HSE06 gives the zirconium tungsten nitride Zr₃WN₆ [R3] a calculated direct band gap of 2.29 eV and a calculated band gap including spin-orbit coupling of 2.23 eV. PBEsol gives Pd₁₃Al₂ intermetallic [C2/m] an enthalpy of formation of -0.36 eV atom⁻¹. HSE06 predicts that NbSb₃O₇ [C222₁] has a calculated direct band gap of 2.21 eV and a calculated band gap including spin-orbit coupling of 2.06 eV. r²SCAN gives Ti15IrSi16 [Cm] a bulk modulus B of 158 GPa. r2SCAN+U gives a neutral vacant Ni site in cubic nickel oxide a total magnetic moment change ΔM upon vacancy formation of 0.00 μ_B. r2SCAN+U+rVV10 gives NiGeTeO₆ [P3̄1c] an enthalpy of formation of -1.44 eV atom⁻¹. r2SCAN+rVV10 predicts that As in an interstitial position in Ga₂SiTe [I4̄2d] (remark: with the framework broken) has an interstitial arsenic binding energy of -2.57 eV. a search for surface states (r2SCAN) predicts that ScGaO3 [P63cm] has a calculated in-gap extent of unoccupied surface states below the bulk CBM of 0.10 eV, a calculated band gap narrowing due to occupied surface states of 0.17 eV and a calculated total in-gap energy width of surface states of 0.27 eV.